formula & space group & system & functional & remark & result \\
\hline
Pt8Ga & I4/mmm & - & DFT-HSE06 & - & density of states within about 0.2 eV of the Fermi level 0.753 states/eV per atom \\
TiCo2P2 & P-3m1 & (11-20) surface, 3.6 Å film & DFT-PBEsol & - & density of states within about 0.2 eV of the Fermi level 1.176 states/eV per atom; spin polarisation near the Fermi level -19.87 %; largest spin moment on one atom 0.661 μB \\
hexagonal palladium monotelluride & - & (10$\bar{1}$0) slab, 10.8 Å thick film & DFT-PBEsol & - & density of states within about 0.2 eV of the Fermi level 0.472 states/eV per atom \\
W$_5$Ta$_4$Ti & P4/mmm & - & DFT-HSE06 & - & density of states within about 0.2 eV of the Fermi level 0.775 states/eV per atom \\
MgLaYAl & F-43m & (110) surface, 10.6 Å film & v2-sregTM & - & density of states within about 0.2 eV of the Fermi level 0.841 states/eV per atom \\
Ti$_5$GeSb$_2$ & I4/mcm & (101) slab, 6.9 Å thick film & DFT-HSE06 & - & density of states within about 0.2 eV of the Fermi level 0.613 states/eV per atom \\
Al$_2$CuNi & R3m & (11$\bar{2}$0) slab, 8.2 Å thick film & DFT-PBEsol & - & density of states within about 0.2 eV of the Fermi level 0.557 states/eV per atom \\
ZrY$_2$As$_3$ & I4/mmm & - & DFT-PBEsol & - & density of states within about 0.2 eV of the Fermi level 0.286 states/eV per atom; shear modulus (Hill average) 61.64 GPa; Young's modulus (Hill average) 152.6 GPa; elastic constant C11 172.9 GPa; elastic constant C12 91.08 GPa; elastic constant C13 24.95 GPa \\
L12 InNi$_3$ & - & (311) slab, 6.7 Å thick film & DFT (LDA) & - & density of states within about 0.2 eV of the Fermi level 1.508 states/eV per atom; spin polarisation near the Fermi level -22.04 %; largest spin moment on one atom 0.224 μB \\
Sn$_4$Ni$_2$Pd & C2/m & (001) slab, 5.1 Å thick film & DFT (LDA) & doubtful & density of states within about 0.2 eV of the Fermi level 0.658 states/eV per atom \\
Cu$_2$Au$_3$ & C2/m & (001) slab, 4.5 Å thick film & HSE03+SOC & doubtful: the k-mesh, or the interpolation on it, may be too coarse & density of states within about 0.2 eV of the Fermi level 0.231 states/eV per atom \\
RuV$_2$Ti & F$\bar{4}$3m & (110) slab, 10.6 Å thick film & DFT-PBEsol & - & density of states within about 0.2 eV of the Fermi level 1.172 states/eV per atom \\
Zn$_2$Pd$_6$B & Fm$\bar{3}$m & (111) slab, 4.6 Å thick film & DFT-r2SCAN & doubtful & density of states within about 0.2 eV of the Fermi level 0.405 states/eV per atom \\
Nb2TiMoC4 & I-4m2 & (100) surface, 6.6 Å film & HISS & - & density of states within about 0.2 eV of the Fermi level 0.353 states/eV per atom \\
Ca2Mg3Ag & P63/mmc & (10-10) surface, 15.8 Å film & DFT-HSE06 & - & density of states within about 0.2 eV of the Fermi level 0.605 states/eV per atom \\
NbSrO$_3$ & Pnma & (001) slab, 11.3 Å thick film & DFT-HSE06 & - & density of states within about 0.2 eV of the Fermi level 0.319 states/eV per atom \\